Task: estimate the HSE result for trigonal SnW3Se5Te3 (space group P3m1, #156) (in the VW3Se5Te3 lattice).
Answer: density of electronic states g(E) within roughly 0.4 eV on either side of the Fermi level 0.379 states/eV per atom

Task: estimate the WC result for tetragonal Tl2PBi (space group I-42d, #122) (shear strain of +1.5% between the [001] and [110] directions).
Answer: density of electronic states g(E) within roughly 0.2 eV on either side of the Fermi level 0.140 states/eV per atom

Q: What does PET-OMAD-S (machine-learned potential) give for orthorhombic Hg2GeSiAs4 (space group Aem2, #39)?
A: The incompressibility is 60 GPa.

Q: What does GGA-PBEsol give for tetragonal MgSc2GeN4 (space group I-42m, #121) (-1.5% [100] uniaxial strain, lateral dimensions fixed)?
A: The computed minimum direct band gap is 3.043 eV.

Task: estimate the GFN1-xTB (tight binding) result for tetragonal Ir8Co (space group I4/mmm, #139).
Answer: softest optical mode frequency at q = 0 (negative if unstable) 50.03 cm⁻¹

Q: What does WC give for hcp Ni (ε_[0001] = +1.5%, uniaxial)?
A: The density of electronic states g(E) within roughly 0.2 eV on either side of the Fermi level is 1.939 states/eV per atom, the ⟨vF⟩ is 2.224 10⁵ m/s, the spin polarization near EF is -82.30 % and the maximum site-projected spin moment is 0.657 Bohr magnetons.
As measured, unstrained Ni (fcc, Fm-3m) has an ordered moment of 0.6 μB (for Ni, 0 K, neutron diffraction).

Task: estimate the GGA-PBEsol result for tetragonal Ag8Fe (space group I4/mmm, #139) (remark: not the ground state).
Answer: incompressibility 122 GPa

Task: estimate the PET-OMat-S (machine-learned potential) result for tetragonal Sc3Co2Zn (space group P4/mmm, #123).
Answer: incompressibility 97 GPa

Q: What does MACE-MPA-0 (machine-learned potential) give for cubic HfPdRuGa (space group F-43m, #216)?
A: The atomic volume is 15.8 Å^3/atom.

Task: estimate the BEEF-vdW result for tetragonal rutile VO2 (AFM ↑↑↓↓).
Answer: density of electronic states g(E) within roughly 0.4 eV on either side of the Fermi level 0.713 states/eV per atom, maximum site-projected spin moment 0.866 Bohr magnetons and E − E(FM start) 67.69 meV per V atom

Q: What does r²SCAN give for orthorhombic Gd3Cd7 (space group Cmmm, #65)?
A: The incompressibility is 58 GPa.

Task: estimate the vdW-DF3-opt2 result for trigonal SbS (space group P-3m1, #164).
Answer: atomic volume 25.4 Å^3/atom

Task: estimate the GGA-PBEsol result for tetragonal PtFe6Ni7 (space group P4/mmm, #123).
Answer: density of electronic states g(E) within roughly 0.4 eV on either side of the Fermi level 0.926 states/eV per atom, spin polarization near EF -33.81 % and maximum site-projected spin moment 2.611 Bohr magnetons

Task: estimate the rSCAN result for MoCo (space group R-3m) (remark: not the ground state).
Answer: density of electronic states g(E) within roughly 0.2 eV on either side of the Fermi level 0.835 states/eV per atom, ⟨vF⟩ 5.058 10⁵ m/s, spin polarization near EF -3.96 % and maximum site-projected spin moment 1.680 Bohr magnetons

Q: What does GGA-PBEsol give for orthorhombic IrSn4 (space group Ccce, #68) (ε_[001] = -2%, uniaxial)?
A: The uniaxial stress (tension positive) is -2.568 GPa.

Task: estimate the PET-OMat-S (machine-learned potential) result for HfSiC2 (space group P63mc) (remark: without LO-TO splitting).
Answer: highest phonon wavenumber at q = 0 (without LO–TO splitting) 790 cm⁻¹